[HISS] YNiAuZn in R3m (remark: without LO-TO splitting): highest phonon wavenumber at q = 0 (without LO–TO splitting) = 203 cm-1